* clean (111)-oriented Cu2O surface, surface Cu atom (bonded to 2 H and O, and to Si of the adsorbate; 0.3 Å below the adsorbate-free surface's top heavy atom) beside reacted SiH2(NEt2)2 (split into C8H21N2Si (on Cu and O) and H (on Cu)), coverage 0.81 per nm²: r²SCAN+rVV10 (remark: another termination may be more stable; the surface is metastable, as it has a lower form; includes a rearrangement of the slab; other products may be lower) shortest bond length Cu-H 1.67 Å, longest bond length Cu-H 1.78 Å, bond length Cu-O 1.92 Å, bond length Cu-Si (to the adsorbate) 2.70 Å